The recoil ejection of Cl from the surface of initially bare amorphous InGaZnO4, then modified (added HCl: 1.7 per nm²) (kick along the outward normal to the Cl atom, which has 1 Cl-Ga bond to the surface and lies 0.61 Å below the highest atom, 1.16 nm² cell at 0 K, one trajectory after a recoil of 5.158 eV) was studied in r²SCAN molecular dynamics (remark: a learned potential made the glass), where its Cl restoring force (t = 115.3 fs) equals 0.15 eV/Å.